Crystal  Symmetry  Case  Theory  Remark  Highest zone-center phonon [cm⁻¹]
BaAg$_2$Si$_2$  No. 139  +2% biaxial strain in (110), no Poisson relaxation  r2SCAN  without LO-TO splitting  330
CaMnF$_6$  No. 148  under biaxial strain of +1.5% in the (0001) plane  SevenNet-l3i5 (machine-learned potential)  without LO-TO splitting  597